rMS-RPBEl run on NbS2 (space group R3m, no. 160) finished: average DOS within approximately ±0.2 eV of the Fermi level = 0.676 states/eV per atom
PBEsol run on InHg2NaS4 (space group Cm, no. 8) finished: hole effective mass mh* harmonically averaged over directions = 0.253 m₀, median optical transition energy = 4.026 eV